Within r2SCAN + T-matrix and Boltzmann transport, Zn incorporated on the In sublattice (ZnIn) in wurtzite indium nitride [P6₃mc] (defect charge -1, conc. 1E20 cm-3, w/o free-carrier scattering, directional avg.) (remark: this method missed its lab check on dopants that give free carriers; the defect's scattering is probably a little low) is found to have a phonon thermal conductivity degradation (T = 300 K) of 26 % and an additional thermal resistivity at 300 K of 3.0 m K/kW. N incorporated on the P sublattice (NP) in cubic gallium phosphide (electrically neutral, 1x10^20 defects/cc) was studied in r2SCAN + T-matrix and Boltzmann transport (remark: this method missed its lab check), where its phonon thermal conductivity degradation (T = 300 K) equals 23 % and its additional thermal resistivity at 300 K equals 2.9 m K/kW. A vacancy on the In sublattice of indium gallium zinc oxide [R3m] (orientationally averaged, ordered configuration, 1×10²⁰ cm⁻³ defects in the -3 charge state, without scattering by free carriers) was studied in r2SCAN + T-matrix and Boltzmann transport (remark: this method missed its lab check on dopants that give free carriers; the defect's scattering is probably a little low; the real, disordered material conducts heat much less well; probably a little high, from the phonon mesh; a lower structure may have been missed; this charge state may not be the stable one), where its phonon thermal conductivity degradation (T = 300 K) equals 33 % and its additional thermal resistivity at 300 K equals 20 m K/kW. Cl incorporated on the P sublattice (ClP) in zinc-blende boron phosphide (defect charge +2, concentration 1e20 cm⁻³, carrier-phonon scattering not included) was studied in PBEsol (partly with r2SCAN force constants) + T-matrix and Boltzmann transport (remark: the same calculation in r2SCAN missed its lab check on dopants that give free carriers; from a small supercell, whose images affect the defect strongly), where its phonon thermal conductivity degradation (T = 300 K) equals 64 % and its additional thermal resistivity at 300 K equals 3.6 m K/kW. Hf incorporated on the C sublattice (HfC) in 3C-silicon carbide [F4̄3m] (q = +2, Hf relaxed off-site to a vacancy–interstitial-like geometry, no electron–phonon scattering, defect density 1e20 cm⁻³) was studied in r2SCAN + T-matrix and Boltzmann transport (remark: this method missed its lab check on dopants that give free carriers; the defect's scattering is probably a little low; may not be converged in the phonon mesh), where its phonon thermal conductivity degradation (T = 300 K) equals 77 % and its additional thermal resistivity at 300 K equals 6.5 m K/kW. Within PBEsol (partly with r2SCAN force constants) + T-matrix and Boltzmann transport, Ge incorporated on the Sb sublattice (GeSb) in zinc-blende gallium antimonide (defect charge -1, concentration 1e20 cm⁻³, carrier-phonon scattering not included) (remark: the same calculation in r2SCAN missed its lab check on dopants that give free carriers; the defect's scattering is probably a little low; the host's gap nearly or wholly closes in this functional) is found to have a phonon thermal conductivity degradation (T = 300 K) of 14 % and an additional thermal resistivity at 300 K of 5.7 m K/kW. An interstitial O atom (Oᵢ) in beta-silicon nitride (direction-averaged, at a neutral defect density of 1e20 cm^-3) was studied in HSE06 (partly with r2SCAN force constants) + T-matrix and Boltzmann transport (remark: the same calculation in r2SCAN missed its lab check; this method makes the pure crystal's conductivity far too high; a defect's relative effect may be much too large), where its phonon thermal conductivity degradation (T = 300 K) equals 34 %. Er incorporated on the Al sublattice (ErAl) in wurtzite aluminum nitride [P6₃mc] (direction-averaged, at a neutral defect density of 1e20 cm^-3) was studied in PBEsol (partly with r2SCAN force constants) + T-matrix and Boltzmann transport (remark: the same calculation in r2SCAN missed its lab check), where its phonon thermal conductivity degradation (T = 300 K) equals 66 % and its additional thermal resistivity at 300 K equals 6.3 m K/kW.